DFT results

Crystal & System & Functional & Remark & Initial-state Zn 1s binding-energy shift (relative to its element's mean in the defect-free film) [eV] & Initial-state Zn 1s binding-energy shift (relative to the same atom without the defect) [eV] \\
\hline
underdense amorphous InGaZnO$_{4}$ of density 4.75 g/cm³ & Zn atom (bonded to 3 O; 2.38 Å from the defect) at interstitial H (charge +1; as a hydroxyl; nearest metals Zn at 2.4 Å, Ga at 2.5 Å, Zn at 2.7 Å, Zn at 3.3 Å and Zn at 3.3 Å) & DFT-r2SCAN & not checked against measurements; a learned potential made the glass; includes a lasting rearrangement of the glass; without the cell's charged background, about 0.2 eV higher per unit of positive charge; with the core hole its sign may differ & 0.76 & 0.23 \\